## the aqueous cleavage of the B-F bond of [BF3-F]⁻ by OH⁻, 3 further explicit waters, etchant at 1 mol/L, direct path with no adduct
DLPNO-CCSD(T)/CBS//B3LYP-D4 plus ωB97M-V/SMD solvation results
remark: this method missed its lab check; continuum solvation is poor at so high a charge
Gibbs energy barrier at 25 °C (largest rise from the reactants or any minimum reached first): 198.1 kJ/mol
log10 of the Eyring rate per bond in s⁻¹ (25 °C, 1 mol/L of etchant): -21.9

## aqueous cleavage of the Si-Si bond of SiH2(OH)-SiH2PH2 (a cluster model of phosphorus-doped silicon) by HF, associative pathway, 3 additional explicit waters, etchant concentration 1 mol/L
DLPNO-CCSD(T)/CBS//B3LYP-D4 plus ωB97M-V/SMD solvation results
remark: this method missed its lab check
Gibbs energy barrier at 25 °C (largest rise from the reactants or any minimum reached first): 90.8 kJ/mol
log10 of the Eyring rate per bond in s⁻¹ (25 °C, 1 mol/L of etchant): -3.1

## the aqueous cleavage of the Si-N bond of Si(NH2)2(OH)-NH2 (a cluster model of silicon nitride) by HF with H3O⁺, 3 further explicit waters, etchant at 1 mol/L, its parts already together, an alternative to the lowest path found, associative path
r2SCAN-D4/SMD//B3LYP-D4 results
remark: this method missed its lab check; ωB97M-V's Si-N barriers are far below those from measured etch rates
Gibbs energy barrier at 25 °C (largest rise from the reactants or any minimum reached first): 60.8 kJ/mol

## cleavage of the Ga–O bond by aqueous F⁻ in the GaF2(H2O)-OGa(OH)2(H2O) cluster model of Ga2O3, 3 additional explicit water molecules, 1 M etchant, pathway in which the metal first binds the incoming group
ωB97M-V/SMD//B3LYP-D4 results
remark: this method missed its lab check; the metal has fewer neighbors than in many solids, so may react far more easily than its film; the metal may hold too few waters; ωB97M-V's barriers on metals are below measured ones; forms with a further bridge, which can be much lower, were left out
Gibbs energy barrier at 25 °C (largest rise from the reactants or any minimum reached first): 31.5 kJ/mol
log10 of the Eyring rate per bond in s⁻¹ (25 °C, 1 mol/L of etchant): 7.3

## the aqueous oxidation of the Si-Si bond of SiH3-SiH3 (a cluster model of silicon) by H2O2, 3 further explicit waters, etchant at 1 mol/L, an alternative to the lowest path found, multistep oxidation
r2SCAN-D4/SMD//B3LYP-D4 results
remark: this method missed its lab check
Gibbs energy barrier at 25 °C (largest rise from the reactants or any minimum reached first): 105.3 kJ/mol

## B-O bond cleavage in [BF(OH)2-OH]⁻ by HF in aqueous solution, extra explicit waters: 3, etchant: 1 M, mechanism: direct (no adduct), path: alternative to the lowest found
ωB97M-V/C-PCM//B3LYP-D4 results
remark: this method missed its lab check
Gibbs energy barrier at 25 °C (largest rise from the reactants or any minimum reached first): 57.6 kJ/mol

## aqueous cleavage of the Ga-O bond of Ga(OH)2(H2O)-OSn(OH)3 (a cluster model of an oxide of In, Ga, Zn or Sn, such as IGZO or ITO) by acid hydrolysis with H3O⁺, 3 additional explicit water molecules, 1 M etchant, hydrolysis
LC-ωPBE-D3(BJ)/SMD//B3LYP-D4 results
remark: this method missed its lab check; the metal has fewer neighbors than in many solids, so may react far more easily than its film; the metal may hold too few waters; ωB97M-V's barriers on metals are below measured ones; forms with a further bridge, which can be much lower, were left out
Gibbs energy barrier at 25 °C (largest rise from the reactants or any minimum reached first): 48.0 kJ/mol
log10 of the Eyring rate per bond in s⁻¹ (25 °C, 1 mol/L of etchant): 4.4

## aqueous cleavage of the Si-O bond of Si(CH=CH2)(OH)2-OSiH3 (a cluster model of a low-k film or a silane's monolayer) by H3PO4, 3 additional explicit water molecules, 1 M etchant, associative mechanism, second alternative to the lowest pathway found
r2SCAN-D4/SMD//B3LYP-D4 results
remark: this method missed its lab check
Gibbs energy barrier at 25 °C (largest rise from the reactants or any minimum reached first): 80.6 kJ/mol

## aqueous Si(SiH3)F2-H + HF2⁻ reaction (Si-H cleavage, Si cluster model), associative pathway, 3 additional explicit waters, etchant concentration 1 mol/L
ωB97M-V/SMD//B3LYP-D4 results
remark: this method missed its lab check
Gibbs energy barrier at 25 °C (largest rise from the reactants or any minimum reached first): 37.1 kJ/mol
log10 of the Eyring rate per bond in s⁻¹ (25 °C, 1 mol/L of etchant): 6.3
log10 of the second-order Eyring rate constant per bond in L mol⁻¹ s⁻¹ (25 °C, dilute limit): 7.6

## H3O⁺-assisted cleavage of the Si–O bond by HF in water for the Si(OSiH3)(OH)2-OSiH3 cluster model of SiO2, 3 extra explicit H2O, [preassociated etchant] = 1 M, associative alternative to the lowest-energy path found
DLPNO-CCSD(T)/CBS//B3LYP-D4 plus ωB97M-V/SMD solvation results
remark: this method missed its lab check
Gibbs energy barrier at 25 °C (largest rise from the reactants or any minimum reached first): 76.3 kJ/mol

## water-induced Ge–H bond scission in the GeH(GeH3)2–H cluster model of Ge in aqueous media, 2 additional explicit water molecules, pure water, direct pathway without an adduct
ωB97M-V/SMD//B3LYP-D4 results
remark: this method missed its lab check; ωB97M-V's barriers for Ge and SiGe are far above those from measured etch rates
Gibbs energy barrier at 25 °C (largest rise from the reactants or any minimum reached first): 214.8 kJ/mol
log10 of the Eyring rate per bond in s⁻¹ (25 °C, in pure water): -24.8

## aqueous cleavage of the Si-O bond of Si(OSiH3)F2-OSiH3 (a cluster model of SiO2) by water (helped by NH4⁺), associative pathway, 3 additional explicit waters, etchant concentration 1 mol/L
ωB97M-V/C-PCM//B3LYP-D4 results
remark: this method missed its lab check
Gibbs energy barrier at 25 °C (largest rise from the reactants or any minimum reached first): 60.5 kJ/mol
log10 of the Eyring rate per bond in s⁻¹ (25 °C, 1 mol/L of etchant): 2.2

## H3O⁺-assisted cleavage of the Si–N bond by HF in water for the Si(NH2)3-N(CH3)2 cluster model of SiCN, 3 extra explicit H2O, [preassociated etchant] = 1 M, associative alternative to the lowest-energy path found
PBE0-D3(BJ)/SMD//B3LYP-D4 results
remark: this method missed its lab check; ωB97M-V's Si-N barriers are far below those from measured etch rates
Gibbs energy barrier at 25 °C (largest rise from the reactants or any minimum reached first): 49.1 kJ/mol

## aqueous cleavage of the Si-O bond of Si(CH2NH2)(OH)2-OSiH3 (a cluster model of a low-k film or a silane's monolayer) by OH⁻, associative pathway, 3 additional explicit waters, etchant concentration 1 mol/L
r2SCAN-D4/SMD//B3LYP-D4 results
remark: this method missed its lab check
Gibbs energy barrier at 25 °C (largest rise from the reactants or any minimum reached first): 60.9 kJ/mol
log10 of the Eyring rate per bond in s⁻¹ (25 °C, 1 mol/L of etchant): 2.1

## the aqueous cleavage of the Si-N bond of Si(OH)3-NH2 (a cluster model of silicon nitride) by acid hydrolysis with H3O⁺, no further explicit waters, etchant at 1 mol/L, associative path
DLPNO-CCSD(T)/CBS//B3LYP-D4 plus ωB97M-V/SMD solvation results
remark: this method missed its lab check; with so few waters the separated reactants lie too high, so the etchant seems too reactive; ωB97M-V's Si-N barriers are far below those from measured etch rates
Gibbs energy barrier at 25 °C (largest rise from the reactants or any minimum reached first): 73.4 kJ/mol
log10 of the Eyring rate per bond in s⁻¹ (25 °C, 1 mol/L of etchant): -0.1

## aqueous oxidation of the Si-Si bond of SiH3-SiH3 (a cluster model of silicon) by H2O2 with HCl, 3 further explicit waters, etchant at 1 mol/L, its parts already together, an alternative to the lowest path found, multistep oxidation
DLPNO-CCSD(T)/CBS//B3LYP-D4 plus ωB97M-V/SMD solvation results
remark: this method missed its lab check
Gibbs energy barrier at 25 °C (largest rise from the reactants or any minimum reached first): 149.7 kJ/mol

## aqueous cleavage of the Ga-O bond of Ga(OH)2(H2O)-OSn(OH)3 (a cluster model of an oxide of In, Ga, Zn or Sn, such as IGZO or ITO) by HF with H3O⁺, reactants plus 3 explicit H2O, preformed etchant complex conc. 1 M, incoming group attaches to the metal first
ωB97M-V/SMD//B3LYP-D4 results
remark: this method missed its lab check; the metal has fewer neighbors than in many solids, so may react far more easily than its film; the metal may hold too few waters; ωB97M-V's barriers on metals are below measured ones; forms with a further bridge, which can be much lower, were left out
Gibbs energy barrier at 25 °C (largest rise from the reactants or any minimum reached first): 27.1 kJ/mol
log10 of the Eyring rate per bond in s⁻¹ (25 °C, 1 mol/L of preassociated etchant): 8.1

## Ge-H oxidation of the Ge model cluster GeH2(GeH3)-H by HO2⁻(aq), oxidation in a single elementary step, 1 molar etchant, 3 more waters included explicitly
LC-ωPBE-D3(BJ)/SMD//B3LYP-D4 results
remark: this method missed its lab check; B3LYP-D4 and ωB97M-V disagree, so the saddle may be misplaced; ωB97M-V's barriers for Ge and SiGe are far above those from measured etch rates
Gibbs energy barrier at 25 °C (largest rise from the reactants or any minimum reached first): 163.2 kJ/mol
log10 of the Eyring rate per bond in s⁻¹ (25 °C, 1 mol/L of etchant): -15.8

## the aqueous cleavage of the Ge-H bond of GeH(SiH3)2-H (a cluster model of SiGe) by HF, 3 further explicit waters, etchant at 1 mol/L, direct path with no adduct
ωB97M-V/C-PCM//B3LYP-D4 results
remark: this method missed its lab check; ωB97M-V's barriers for Ge and SiGe are far above those from measured etch rates
Gibbs energy barrier at 25 °C (largest rise from the reactants or any minimum reached first): 155.6 kJ/mol
log10 of the Eyring rate per bond in s⁻¹ (25 °C, 1 mol/L of etchant): -14.5

## H3O⁺-assisted cleavage of the Si–O bond by HF in water for the SiF3-OSi(OH)2F cluster model of SiO2, 3 extra explicit H2O, [preassociated etchant] = 1 M, associative alternative to the lowest-energy path found
LC-ωPBE-D3(BJ)/SMD//B3LYP-D4 results
remark: this method missed its lab check
Gibbs energy barrier at 25 °C (largest rise from the reactants or any minimum reached first): 49.1 kJ/mol

## Si-Ge oxidation reaction of SiH2(OH)-Ge(SiH3)3 (a molecular model of SiGe) with aqueous peroxyacetic acid, extra explicit H2O: 3, etchant: 1 mol/L, reaction type: multistep oxidation
LC-ωPBE-D3(BJ)/SMD//B3LYP-D4 results
remark: this method missed its lab check; ωB97M-V's barriers for Ge and SiGe are far above those from measured etch rates
Gibbs energy barrier at 25 °C (largest rise from the reactants or any minimum reached first): 91.8 kJ/mol
log10 of the Eyring rate per bond in s⁻¹ (25 °C, 1 mol/L of etchant): -3.3

## the aqueous cleavage of the Si-O bond of Si(OH)F2-OSiH3 (a cluster model of SiO2) by HF2⁻, 4 further explicit waters, etchant at 1 mol/L, associative path
ωB97M-V/SMD//B3LYP-D4 results
remark: this method missed its lab check
Gibbs energy barrier at 25 °C (largest rise from the reactants or any minimum reached first, even off the path): 32.8 kJ/mol
log10 of the Eyring rate per bond in s⁻¹ (25 °C, 1 mol/L of etchant): 7.1

## H3PO4-mediated hydrolysis of the Si–Cl bond on halogen-etched silicon in aqueous media (cluster model: Si(SiH3)3–Cl), associative pathway, 3 additional explicit waters, etchant concentration 1 mol/L
LC-ωPBE-D3(BJ)/SMD//B3LYP-D4 results
remark: this method missed its lab check
Gibbs energy barrier at 25 °C (largest rise from the reactants or any minimum reached first): 39.8 kJ/mol
log10 of the Eyring rate per bond in s⁻¹ (25 °C, 1 mol/L of etchant): 5.8

## Si-N bond breaking by H2O (H3PO4-assisted, aqueous, Si3N4 cluster model Si(NHSiH3)2(NH2)-NHSiH3), 3 additional explicit water molecules, 1 M etchant, associative pathway, not the lowest path found
ωB97M-V/SMD//B3LYP-D4 results
remark: this method missed its lab check; ωB97M-V's Si-N barriers are far below those from measured etch rates
Gibbs energy barrier at 25 °C (largest rise from the reactants or any minimum reached first): 33.6 kJ/mol

## the aqueous cleavage of the Ga-O bond of [Ga(OH)3-OSi(OH)3]⁻ (a cluster model of a silicate of Ga) by HF2⁻, 3 further explicit waters, etchant at 1 mol/L, a path on which the metal first binds the new group
r2SCAN-D4/SMD//B3LYP-D4 results
remark: this method missed its lab check; continuum solvation is poor at so high a charge; the metal has fewer neighbors than in many solids, so may react far more easily than its film; the metal may hold too few waters; ωB97M-V's barriers on metals are below measured ones; forms with a further bridge, which can be much lower, were left out
Gibbs energy barrier at 25 °C (largest rise from the reactants or any minimum reached first): 42.5 kJ/mol
log10 of the Eyring rate per bond in s⁻¹ (25 °C, 1 mol/L of etchant): 5.3

## aqueous cleavage of the Si-H bond of Si(OSiH3)(SiH3)(OH)-H (a cluster model of silicon with oxygen) by HF2⁻, associative pathway, 3 additional explicit waters, etchant concentration 1 mol/L
LC-ωPBE-D3(BJ)/SMD//B3LYP-D4 results
remark: this method missed its lab check
Gibbs energy barrier at 25 °C (largest rise from the reactants or any minimum reached first): 53.0 kJ/mol
log10 of the Eyring rate per bond in s⁻¹ (25 °C, 1 mol/L of etchant): 3.5

## Si–N bond cleavage in the silicon nitride cluster model Si(NH2)3-NH2 by F⁻ with NH4⁺ in aqueous solution, associative reaction path, 1 M etchant as a preformed complex, 3 added explicit waters
PBE0-D3(BJ)/SMD//B3LYP-D4 results
remark: this method missed its lab check; ωB97M-V's Si-N barriers are far below those from measured etch rates
Gibbs energy barrier at 25 °C (largest rise from the reactants or any minimum reached first): 41.2 kJ/mol
log10 of the Eyring rate per bond in s⁻¹ (25 °C, 1 mol/L of preassociated etchant): 5.6

## wet-etch step in which HF in water breaks the Si-Br bond of SiH3-Br, extra explicit waters: 3, etchant: 1 M, mechanism: direct (no adduct), path: alternative to the lowest found
ωB97M-V/SMD//B3LYP-D4 results
remark: this method missed its lab check
Gibbs energy barrier at 25 °C (largest rise from the reactants or any minimum reached first): 28.7 kJ/mol

## hydrolytic Si–O bond scission of SiF3-OH by H3O⁺ in aqueous acid, associative pathway, 3 additional explicit waters, etchant concentration 1 mol/L
PBE0-D3(BJ)/SMD//B3LYP-D4 results
remark: this method missed its lab check; probably too high, as the hydronium must stay beside the bond
Gibbs energy barrier at 25 °C (largest rise from the reactants or any minimum reached first): 66.3 kJ/mol
log10 of the Eyring rate per bond in s⁻¹ (25 °C, 1 mol/L of etchant): 1.2

## aqueous cleavage of the Si-Si bond of SiH(OSiH3)(SiH3)-SiH3 (a cluster model of silicon's native oxide) by F⁻, 3 additional explicit water molecules, 1 M etchant, associative pathway, not the lowest path found
LC-ωPBE-D3(BJ)/SMD//B3LYP-D4 results
remark: this method missed its lab check; rough, as a constrained structure stands in for a saddle
Gibbs energy barrier at 25 °C (largest rise from the reactants or any minimum reached first): 90.2 kJ/mol

## aqueous cleavage of the Si-O bond of Si(CH2SiH3)(OH)2-OSiH3 (a cluster model of a low-k film or a silane's monolayer) by HF with H3O⁺, 3 extra explicit H2O, [preassociated etchant] = 1 M, associative alternative to the lowest-energy path found
LC-ωPBE-D3(BJ)/SMD//B3LYP-D4 results
remark: this method missed its lab check
Gibbs energy barrier at 25 °C (largest rise from the reactants or any minimum reached first): 71.2 kJ/mol

## reaction of F⁻ with the Si(SiH3)3–Br cluster model of halogen-etched Si that breaks the Si–Br bond in water, associative pathway, 3 additional explicit waters, etchant concentration 1 mol/L
ωB97M-V/SMD//B3LYP-D4 results
remark: this method missed its lab check; rough, as its top isn't a saddle
Gibbs energy barrier at 25 °C (largest rise from the reactants or any minimum reached first): 49.4 kJ/mol
log10 of the Eyring rate per bond in s⁻¹ (25 °C, 1 mol/L of etchant): 4.1